{"compound": "α-cristobalite SiO2(101) with a single-silanol density of 4.9 nm⁻²", "system": "band of the O-H stretch of OH bonded to Hf and Si (one mode per cell) at the reacting site after the step O-HfCl2(OH)* + H2O → O-HfCl(OH)2* + HCl (earlier: HfCl4 binds at O-H and loses Cl as HCl, then H2O replaces the grafted group's Cl with OH, releasing HCl), lateral cell size 1.6 nm²", "method": "r²SCAN+rVV10", "remark": "not checked against measurements; the product may have lower forms", "IR intensity per cell from the dynamic dipole normal to the surface [km/mol]": 7.0}